DFT results

With r2SCAN, we obtain for AgCmS₂ (space group P2₁/c) a formation energy from the elements of -1.5 eV per atom. With HSE06, we obtain for C₁₉H₉F₆O₃P (space group R-3c) a calculated band gap of 2.6 eV. With r2SCAN, we obtain for Cs2BaPbF6 (space group Fm-3m) a formation energy from the elements of -3.1 eV per atom. Calculations on Sc₂VInC (space group P4/mmm) with r2SCAN yield a Re εr at 633 nm wavelength of 9.2 and an optical dielectric constant (imaginary part, 633 nm) of 18. With r²SCAN+rVV10, we obtain for C₁₂H₁₆Cl₄CuN₂ (space group C2/c) a formation energy from the elements of -0.2 eV per atom. Calculations on CuSn₄ (space group I4/mmm) with r2SCAN yield a resistivity–mean free path product along the worst axis of 8.73 ×10⁻¹⁶ Ω m². With r2SCAN, we obtain for AgPdIrO₆ (space group P-31c) an elastic tensor component C11 of 237 GPa, an elastic tensor component C12 of 120 GPa, an elastic tensor component C13 of 63.9 GPa, an elastic tensor component C33 of 100 GPa, an elastic tensor component C44 of 19.8 GPa and an elastic tensor component C15 of -14.8 GPa. With r²SCAN+rVV10, we obtain for Ba₂YUS₆ (space group P2₁/c) a dNN(U–S) of 2.60 Å, a dNN(Y–S) of 2.69 Å and a dNN(Ba–S) of 3.15 Å. Calculations on MnGa2O4 (space group I-4) with r²SCAN+U yield a B/G of 3.07, a compressional wave velocity of 5.45 km s⁻¹, a speed of sound (transverse waves) of 2.60 km s⁻¹, an average speed of sound of 2.92 km s⁻¹, a Debye temperature (ΘD) of 365 K and a minimum phonon thermal conductivity of 1.0 W/m-K. With r²SCAN+rVV10 shifted to the HSE06 gap, we obtain for Rb₂NaGaCl₆ (space group P-3m1) a refractive index n (λ → ∞) of 1.67, a high-frequency dielectric constant ε∞ of 2.78, an index of refraction at 589 nm of 1.69, an optical birefringence (λ → ∞) of 0.005, a birefringence at 589 nm of 0.006 and a νd of 43. Calculations on Sc₂MgPt₄In (space group P4/mmm) with r2SCAN yield a 3d-projected local density of states at the Fermi level per eV per scandium atom of 0.56, a 5d-projected local density of states at the Fermi level per eV per platinum atom of 0.32, a 5s-projected local density of states at the Fermi level per eV per indium atom of 0.087 and a 5p-projected local density of states at the Fermi level per eV per indium atom of 0.37. Calculations on LaAu₂Ga₂ (space group P4/nmm) with r2SCAN yield a Ga 4s PDOS per atom integrated over occupied states of 1.3, a Ga 4s-band center vs. EF (occupied states) of -6.56 eV, a Ga 4p PDOS per atom integrated over occupied states of 2.3 and a Ga 4p-band center vs. EF (occupied states) of -3.04 eV. Calculations on Zn₄Ga₅Al₂ (space group Immm) with r2SCAN yield a shortest Zn–Zn distance of 2.39 Å, a dNN(Zn–Ga) of 2.62 Å and a dNN(Ga–Al) of 2.71 Å. Calculations on Ba5In2As6 (space group Pbam) with r²SCAN+rVV10 shifted to the HSE06 gap yield a refractive index na at 589 nm of 3.30, a nb(589 nm) of 3.57 and a refractive index nc at 589 nm of 3.29. With r2SCAN, we obtain for V₃Rh₅ (space group Amm2) a 3d-projected local density of states at the Fermi level per eV per vanadium atom of 0.80 and a 4d-projected local density of states at the Fermi level per eV per rhodium atom of 0.34. Calculations on Ba₂VSi₂O₈ (space group P4bm) with HSE06 yield a maximum absolute site-projected moment within V spheres of 0.71 μB. Calculations on GdSnO (space group P4/nmm) with r2SCAN yield an elastic tensor component C11 of 132 GPa, an elastic tensor component C12 of 51.1 GPa, an elastic tensor component C13 of 50.3 GPa, an elastic tensor component C33 of 116 GPa, an elastic tensor component C44 of 22.1 GPa and an elastic tensor component C66 of 67.4 GPa. With r²SCAN+rVV10, we obtain for In₂USnTe₄ (space group P2/m) a Te 5p-band center vs. EF (occupied states) of -2.76 eV. Calculations on SrLa6In5 (space group Immm) with r2SCAN yield a zz component of the Sr electric-field-gradient tensor in its principal axis system of -0.36 ×10²¹ V/m², a ηQ(Sr) of 0.44, an abs(CQ) for Sr of 2.62 MHz and a Sr NQR frequency ν_NQR (highest line) of 0.430 MHz. With r²SCAN+U, we obtain for PuTa₆Cl₁₈ (space group R-3) an E above hull of 0.0 meV/atom and a ρ of 4.91 g cm⁻³. Calculations on LaAg(SeO₄)₂ (space group P-3m1) with r2SCAN yield a zz component of the Ag electric-field-gradient tensor in its principal axis system of -1.19 ×10²¹ V/m², a ηQ(Ag) of 0.00, a zz component of the La electric-field-gradient tensor in its principal axis system of -8.92 ×10²¹ V/m², a ηQ(La) of 0.00, an abs(CQ) for La of 44.4 MHz and a La NQR frequency ν_NQR (highest line) of 9.52 MHz. With r²SCAN+rVV10, we obtain for K₃LiU₃S₈ (space group R-3m) a uranium site moment of 1.91 μB. Calculations on C6H5BrN2O (space group P21/c) with r²SCAN+rVV10 yield a formation energy from the elements of -0.2 eV per atom. With r2SCAN, we obtain for Sr2Ni4SnGe3 (space group P-4m2) an ε2 at 0.5 eV excluding the intraband (Drude) term of 59, an ε2 at 0.75 eV excluding the intraband (Drude) term of 57, an ε2 at 1 eV excluding the intraband (Drude) term of 34, an ε2 at 1.25 eV excluding the intraband (Drude) term of 24, an ε2 at 1.5 eV excluding the intraband (Drude) term of 17 and an ε2 at 2 eV excluding the intraband (Drude) term of 10. Calculations on Rb3Cl2F (space group Immm) with r²SCAN+rVV10 yield a DOS effective mass md* of the conduction band of 0.45 m_e, an effective DOS Nc (T = 300 K) of 7.6e+18 cm⁻³, an energy difference between the first and second conduction bands of 1.96 eV, a valence-band hole effective mass of 3.2 m_e, a hole DOS effective mass of 5.8 m_e and a 300 K effective density of valence-band states NV of 3.5e+20 cm⁻³. With r2SCAN, we obtain for Sc2CoCu (space group P4/mmm) a R(450 nm) of 42 %, a R(550 nm) of 43 %, a R(633 nm) of 47 % and a R(650 nm) of 48 %. With r²SCAN+U, we obtain for Ag₃MnO₄ (space group C2/m) a formation energy from the elements of -0.8 eV per atom. With r2SCAN, we obtain for Zn₂Al₅ (space group C2/c) a Re εr at 633 nm wavelength of -54 and an optical dielectric constant (imaginary part, 633 nm) of 33. With r2SCAN, we obtain for antiperovskite Fe₃SnN an iron site moment of 2.14 μB, a tin site moment of -0.10 μB and a nitrogen site moment of 0.06 μB. Calculations on Zn₂(O₂)F₄ (space group C2/m) with r²SCAN+rVV10 yield an elastic tensor component C46 of 3.4 GPa. Calculations on TlHIBr (space group R3m) with r²SCAN+rVV10 yield a mean atomic volume of 40 Å^3/atom. With r2SCAN, we obtain for monoclinic gadolinium molybdate a calculated logarithmic volume derivative of the minimum direct bandgap of -2.47 eV, a d ln μ/d ln V of the magnetic moment μ of 0.01 and a B of 74.4 GPa.